First-principles data

InGaZnO4 in a low-density amorphous state at 5.24 g/cm³, O atom (bonded to 1 In, 1 Ga and 2 Zn; to 2 In and 2 Zn without the defect; 2.28 Å from the defect) at an O vacancy holding one H (charge -1; as H on metal; the missing O was bonded to 2 Ga and 1 Zn; nearest metals Zn at 1.5 Å, Ga at 1.7 Å, Ga at 2.1 Å, In at 3.3 Å and In at 3.8 Å) | HSE06 on r2SCAN geometries (remark: such values missed their lab check; a learned potential made the glass; metals trap two of the electrons, and in HSE06 such forms are almost never as stable as charge +1; the sign means little, as η is near 1) | ¹⁷O C_Q: 2.60 MHz